Computed values

| crystal | case | theory | remark | log10 of the HPL rate constant k∞ in s⁻¹ at 200 °C | log10 of the HPL rate constant k∞ in s⁻¹ at 300 °C | log10 of the HPL rate constant k∞ in s⁻¹ at 400 °C |
|---|---|---|---|---|---|---|
| gas-phase reaction Lu(NEt2)3 → LuH(NEt2)2 + EtN=CHMe | - | transition-state theory on ωB97M-V//PBE0-D3(BJ) | not checked against measurements; the saddle lies below the separated products | 1.2 | 4.6 | 6.5 |
| gas-phase reaction SnCl3(NHMe) → SnHCl3 + HN=CH2 | - | transition-state theory on ωB97M-V//PBE0-D3(BJ) | not checked against measurements | -15.8 | -10.8 | -7.2 |
| gas-phase reaction NiHI → Ni + HI | - | transition-state theory on ωB97M(2)//PBE0-D3(BJ) | not checked against measurements; the saddle lies below the separated products; spin-orbit coupling is treated only roughly; a ground state's spin is unsure | -8.0 | -4.0 | -1.3 |
| the gas-phase reaction SeH(NHtBu) → Se + tBuNH2 | - | transition-state theory on CCSD(T)//PBE0-D3(BJ) | not checked against measurements; the products need a change of spin | -2.4 | 0.4 | 2.3 |
| the gas-phase reaction SbH2(tBu) → SbH + isobutane | - | transition-state theory on CCSD(T)//PBE0-D3(BJ) | not checked against measurements; the products need a change of spin | -6.1 | -2.7 | -0.3 |
| the gas-phase reaction Ge(OEt)2 → Ge(OH)(OEt) + C2H4 | - | transition-state theory on r2SCAN-D4//PBE0-D3(BJ) | not checked against measurements | -13.9 | -9.1 | -5.7 |
| gas-phase reaction Nb(NEtMe)5 → NbH(NEtMe)4 + MeN=CHMe | - | transition-state theory on ωB97M-V//PBE0-D3(BJ) | not checked against measurements | -2.2 | 0.5 | 2.4 |
| the gas-phase reaction ZnCl(NEtMe) → ZnCl(NHMe) + C2H4 | - | transition-state theory on ωB97M(2)//PBE0-D3(BJ) | not checked against measurements | -17.5 | -12.2 | -8.3 |
| the gas-phase reaction Pb(NEtMe)4 → Pb(NHMe)(NEtMe)3 + C2H4 | - | transition-state theory on ωB97M-V//PBE0-D3(BJ) | not checked against measurements | -15.2 | -10.2 | -6.7 |
| gas-phase reaction SiH3(OPh) → SiH2 + phenol | - | transition-state theory on CCSD(T)//PBE0-D3(BJ) | not checked against measurements | -22.8 | -16.4 | -11.9 |
| gas-phase reaction Pb(NEtMe)2 → PbH(NEtMe) + MeN=CHMe | - | transition-state theory on ωB97M(2)//PBE0-D3(BJ) | not checked against measurements | 0.1 | 2.5 | 4.2 |
| gas-phase reaction Y(NHMe)3 → YH(NHMe)2 + HN=CH2 | - | transition-state theory on CCSD(T)//PBE0-D3(BJ) | not checked against measurements; the saddle lies below the separated products | -4.1 | -0.2 | 2.5 |
| gas-phase reaction Bi(vinyl)3 → BiH(vinyl)2 + C2H2 | - | transition-state theory on ωB97M-V//PBE0-D3(BJ) | not checked against measurements; spin-contaminated; a lower saddle may have been missed | -17.4 | -11.8 | -7.8 |
| gas-phase reaction Ge(nBu)Cl3 → GeHCl3 + C4H8 | C4H8: 1-butene | transition-state theory on r2SCAN-D4//PBE0-D3(BJ) | not checked against measurements | -21.0 | -15.0 | -10.8 |
| gas-phase reaction AlHMe2 → AlMe + CH4 | - | transition-state theory on PBE0-D3(BJ) | not checked against measurements | -19.4 | -13.7 | -9.6 |
| gas-phase reaction TaCl4(NHEt) → TaCl4(NH2) + C2H4 | - | transition-state theory on ωB97M(2)//PBE0-D3(BJ) | not checked against measurements | -16.6 | -11.2 | -7.4 |